Simulation summary

r²SCAN run on MoRu₇ [P6̄m2], at 300 K (remark: metallic, and in good metals electrons carry most of the heat; the lattice part leaves out scattering by electrons, so may be too high) finished: electronic thermal conductivity by Wiedemann Franz at 300 K = 56 W/(m K), lattice thermal conductivity (a) = 25 W/(m K), lattice thermal conductivity (b) = 25 W/(m K), lattice thermal conductivity (c) = 34 W/(m K)
HSE06 run on ordered CdTe₀.₈₇₅Se₀.₁₂₅ [F4̄3m], Se 3d5/2 core electrons finished: binding energy from the valence band top = 52.70 eV
r²SCAN with spin–orbit coupling run on Li₆MoN₄ [P4₂/nmc], electron carriers finished: Seebeck coefficient at 600 K (doping 1e+18 per cm³) = -730 μV/K, Seebeck coefficient at 600 K (doping 1e+19 per cm³) = -532 μV/K, Seebeck coefficient at 600 K (doping 1e+20 per cm³) = -335 μV/K, Seebeck coefficient at 600 K (doping 1e+21 per cm³) = -151 μV/K
PBEsol+U run on AlTi₂O₅ [Cmcm] finished: electronic permittivity = 4.66, ionic permittivity = 10.3, refractive index = 2.16, birefringence = 0.023, reflectance below the gap = 0.135, electronic polarisability = 11.6 Å³ per formula unit